{"compound": "O4S3Sn4Te", "space_group": "I4mm", "method": "rev-vdW-DF2", "D(E) averaged from about 0.4 eV below to about 0.4 eV above E_F [states/eV per atom]": 0.409}